Simulation summary

Formula  Space group  Functional  Result
Y6Ir2AuTe3  C2/m  r2SCAN+rVV10  interband ε2 (3 eV) 12; interband ε2 (5 eV) 10
ordered Hf0.5Zr0.5Ni  Amm2  r²SCAN  interband ε2 (3 eV) 16; interband ε2 (5 eV) 9.8
CaZrTiIr2  I-4m2  r²SCAN  interband ε2 (0.5 eV) 44; interband ε2 (0.75 eV) 24; interband ε2 (1 eV) 18; interband ε2 (1.25 eV) 15; interband ε2 (1.5 eV) 15; interband ε2 (2 eV) 14
Sc6RuIn2  P-62m  r²SCAN  interband ε2 (0.5 eV) 54; interband ε2 (0.75 eV) 47; interband ε2 (1 eV) 30; interband ε2 (1.25 eV) 22; interband ε2 (1.5 eV) 17; interband ε2 (2 eV) 12
Y2RuIr3Si4  P-4m2  r²SCAN  interband ε2 (3 eV) 11; interband ε2 (5 eV) 8.3
Ca2Pt7  R-3m  r²SCAN  interband ε2 (0.5 eV) 102; interband ε2 (0.75 eV) 59; interband ε2 (1 eV) 56; interband ε2 (1.25 eV) 38; interband ε2 (1.5 eV) 34; interband ε2 (2 eV) 20
Sc3Ir2Ga4  C2/m  r²SCAN  interband ε2 (0.5 eV) 55; interband ε2 (0.75 eV) 30; interband ε2 (1 eV) 18; interband ε2 (1.25 eV) 16; interband ε2 (1.5 eV) 19; interband ε2 (2 eV) 19
CaAu5Ga2  Immm  r²SCAN  interband ε2 (0.5 eV) 81; interband ε2 (0.75 eV) 49; interband ε2 (1 eV) 42; interband ε2 (1.25 eV) 31; interband ε2 (1.5 eV) 25; interband ε2 (2 eV) 16